Calculated properties

r2SCAN+rVV10, against HSE06's band edges predicts that an interstitial magnesium atom in Cu2InGaTe2Se2 (C2, No. 5) has a donor CTL below the CB minimum of 0.38 eV and a deepest defect level measured from the nearest band edge of 0.38 eV.
a hydrogen-like model (on r2SCAN+rVV10's band mass) predicts that an interstitial bromine atom in MgIn2SnAs4 (I-42m, No. 121) (remark: a hydrogen-like estimate) has a donor CTL below the CB minimum of 0.01 eV and a deepest defect level measured from the nearest band edge of 0.01 eV.
r2SCAN, against HSE06's band edges gives an interstitial carbon atom in Zr2ON2 (C2/m, No. 12) a donor CTL below the CB minimum of 1.02 eV and a deepest defect level measured from the nearest band edge of 1.36 eV.
r2SCAN, against HSE06's band edges predicts that a palladium-for-aluminum substitution in Ca11Al14O32 (C2, No. 5) has a donor CTL below the CB minimum of 3.57 eV, an acceptor ionization energy ΔEA from the valence band edge of 2.66 eV and a deepest defect level measured from the nearest band edge of 2.23 eV.
r2SCAN+rVV10, against HSE06's band edges predicts that an interstitial palladium atom in CdIn4As4Se (R3m, No. 160) has a donor CTL below the CB minimum of 0.09 eV and a deepest defect level measured from the nearest band edge of 0.09 eV.
r2SCAN, against HSE06's band edges predicts that an antimony-for-molybdenum substitution in ordered W0.5Mo0.5O3 (Amm2, No. 38) has a donor CTL below the CB minimum of 1.70 eV, an acceptor ionization energy ΔEA from the valence band edge of 1.08 eV and a deepest defect level measured from the nearest band edge of 1.08 eV.
r2SCAN, against HSE06's band edges gives V on Ti's site in TiSnO4 (Cmmm) a donor CTL below the CB minimum of 1.55 eV, a deepest-level depth for V of 1.55 eV and an acceptor ionization energy ΔEA from the valence band edge of 2.64 eV.
r2SCAN, against HSE06's band edges gives an interstitial beryllium atom in moganite (SiO2) a donor CTL below the CB minimum of 2.61 eV and a deepest defect level measured from the nearest band edge of 2.61 eV.
a hydrogen-like model (on r2SCAN's band mass) predicts that an interstitial silver atom in wurtz-stannite Cu2CdSiSe4 (remark: a hydrogen-like estimate) has a donor CTL below the CB minimum of 0.02 eV and a deepest defect level measured from the nearest band edge of 0.02 eV.
r2SCAN, against HSE06's band edges predicts that a missing oxygen atom in Sr2GaTaO6 (I4/m, No. 87) has a donor CTL below the CB minimum of 2.17 eV, an acceptor ionization energy ΔEA from the valence band edge of 4.88 eV and a deepest defect level measured from the nearest band edge of 2.17 eV.
r2SCAN, against HSE06's band edges gives Tl on Mg's site in MgCdS2 (P-4m2) a donor CTL below the CB minimum of 1.05 eV, an acceptor ionization energy ΔEA from the valence band edge of 2.43 eV and a deepest defect level measured from the nearest band edge of 1.05 eV.
a hydrogen-like model (on r2SCAN's band mass) gives an interstitial lithium atom in BeSnP2 (I-42d, No. 122) (remark: a hydrogen-like estimate) a donor CTL below the CB minimum of 0.04 eV and a deepest defect level measured from the nearest band edge of 0.04 eV.
r2SCAN, against HSE06's band edges gives an iron-for-aluminum substitution in Al2SnO5 (Cmcm, No. 63) a donor CTL below the CB minimum of 3.22 eV, an acceptor ionization energy ΔEA from the valence band edge of 4.33 eV and a deepest defect level measured from the nearest band edge of 1.88 eV.
r2SCAN, against HSE06's band edges predicts that Sr on Er's site in Er2ZnS4 (Pnma) (remark: 4f levels left out) has a donor CTL below the CB minimum of 2.97 eV, an acceptor ionization energy ΔEA from the valence band edge of 0.39 eV and a deepest defect level measured from the nearest band edge of 0.39 eV.
r2SCAN, against HSE06's band edges gives an interstitial sulfur atom in Ba7SrTi8O24 (I4mm, No. 107) a donor CTL below the CB minimum of 1.00 eV and a deepest defect level measured from the nearest band edge of 1.19 eV.
a hydrogen-like model (on r2SCAN's band mass) gives O on N's site in ZrTaN3 (Pnma) (remark: a hydrogen-like estimate) a donor CTL below the CB minimum of 0.03 eV and a deepest defect level measured from the nearest band edge of 0.03 eV.
r2SCAN, against HSE06's band edges gives an interstitial sodium atom in calciotantite (CaTa4O11) a donor CTL below the CB minimum of 0.40 eV and a deepest defect level measured from the nearest band edge of 0.40 eV.
r2SCAN, against HSE06's band edges gives a phosphorus-for-sulfur substitution in Ag2Al2SeS3 (C2, No. 5) a donor CTL below the CB minimum of 2.87 eV, a deepest defect level measured from the nearest band edge of 1.46 eV and a dopant acceptor ionisation energy from the valence-band edge of 1.46 eV.
r2SCAN, against HSE06's band edges predicts that an interstitial iron atom in Al2HfO5 (Cmcm, No. 63) has a donor CTL below the CB minimum of 1.82 eV, an acceptor ionization energy ΔEA from the valence band edge of 5.00 eV and a deepest defect level measured from the nearest band edge of 2.71 eV.
r2SCAN, against HSE06's band edges gives a manganese-for-hafnium substitution in Ba4HfO6 (R-3c, No. 167) a donor CTL below the CB minimum of 3.80 eV and an acceptor ionization energy ΔEA from the valence band edge of 2.76 eV.
r2SCAN, against HSE06's band edges predicts that an interstitial fluorine atom in CdBe2Se3 (Fdd2, No. 43) has a donor CTL below the CB minimum of 2.58 eV, an acceptor ionization energy ΔEA from the valence band edge of 0.84 eV and a deepest defect level measured from the nearest band edge of 0.84 eV.
r2SCAN, against HSE06's band edges gives an interstitial carbon atom in ordered Mg2.5Zn0.5N2 (Pmmn, No. 59) a donor CTL below the CB minimum of 0.27 eV and a deepest defect level measured from the nearest band edge of 0.74 eV.
r2SCAN, against HSE06's band edges predicts that an interstitial chlorine atom in Y3AlO6 (Cmc21, No. 36) has a donor CTL below the CB minimum of 4.11 eV, an acceptor ionization energy ΔEA from the valence band edge of 1.97 eV and a deepest defect level measured from the nearest band edge of 1.97 eV.
r2SCAN, against HSE06's band edges gives Ge on Ga's site in Sr5Ga6O14 (P21/c) a donor CTL below the CB minimum of 0.60 eV, an acceptor ionization energy ΔEA from the valence band edge of 4.23 eV and a deepest defect level measured from the nearest band edge of 0.60 eV.
r2SCAN, against HSE06's band edges predicts that an interstitial nickel atom in ordered In0.5Al0.5P (P-4m2, No. 115) has a donor CTL below the CB minimum of 1.56 eV and a deepest defect level measured from the nearest band edge of 0.71 eV.
r2SCAN, against HSE06's band edges predicts that a vanadium-for-germanium substitution in post-perovskite MgGeO3 has a donor CTL below the CB minimum of 2.62 eV, a deepest defect level measured from the nearest band edge of 2.11 eV and an acceptor ionization energy ΔEA from the valence band edge of 3.30 eV.
r2SCAN, against HSE06's band edges predicts that a zinc-for-phosphorus substitution in tetragonal CdP2 has a donor CTL below the CB minimum of 1.11 eV, an acceptor ionization energy ΔEA from the valence band edge of 1.20 eV, a deepest defect level measured from the nearest band edge of 1.03 eV, a defect PL peak position of 0.60 eV and a defect capture barrier Eb (classical) of 0.18 eV.
a hydrogen-like model (on r2SCAN's band mass) predicts that a missing nitrogen atom in hexagonal antiperovskite Ba3SbN (P63/mmc, No. 194) (remark: a hydrogen-like estimate) has a donor CTL below the CB minimum of 0.00 eV.
a hydrogen-like model (on r2SCAN+rVV10's band mass) gives an interstitial fluorine atom in CdSb2 (I4122, No. 98) (remark: a hydrogen-like estimate) a donor CTL below the CB minimum of 0.00 eV and a deepest defect level measured from the nearest band edge of 0.00 eV.
a hydrogen-like model (on r2SCAN's band mass) gives an interstitial lithium atom in ordered In1.5Al0.5O3 (R-3, No. 148) (remark: a hydrogen-like estimate) a donor CTL below the CB minimum of 0.03 eV and a deepest defect level measured from the nearest band edge of 0.03 eV.
r2SCAN, against HSE06's band edges predicts that an interstitial carbon atom in β-Si3N4 (P63/m, No. 176) has a donor CTL below the CB minimum of 3.47 eV.
a hydrogen-like model (on r2SCAN's band mass) predicts that interstitial H in wurtzite-stannite Cu2HgGeS4 (Pmn21) (remark: a hydrogen-like estimate) has a donor CTL below the CB minimum of 0.01 eV and a deepest defect level measured from the nearest band edge of 0.01 eV.